{"compound": "splitting of surface-bound BOC(CH₃)(CHC(CH₃)(O)) into surface-bound acac and one B adatom on the (110) face of Mo", "system": "acac: acetylacetonate", "method": "optB88-vdW//rev-vdW-DF2", "remark": "the same calculation in rev-vdW-DF2 missed its lab check", "activation energy from the adsorbed reactant [eV]": 1.05}
{"compound": "amorphous Si₃N₄ with surface densities of 4.3 NH₂ and 4.3 NH per nm²", "system": "reaction [C11H19O2]* + MoO2Cl2 → Cl* + [C11H19O2]MoO2Cl at a full inhibitor layer of 2,2,6,6-tetramethyl-3,5-heptanedione (enol) (bound by Hthd + NH2* → C11H19O2* + NH3; 1.7 per nm²), less one molecule per cell,, cell footprint 1.16 nm²", "method": "HSE06-D3(BJ)//r²SCAN+rVV10", "remark": "not checked against measurements; its edge-sharing tetrahedra may be unusually reactive; one patch of a glass that a learned potential made; the reference layer relaxed to a lower form; the slab has a lower form", "transition-state energy relative to the separated reactants [eV]": 1.75, "activation barrier from the adsorbed state [eV]": 3.08, "adsorbed-product state energy with respect to the isolated reactants [eV]": -1.30, "reaction energy from the separated reactants to the separated products [eV]": 0.09}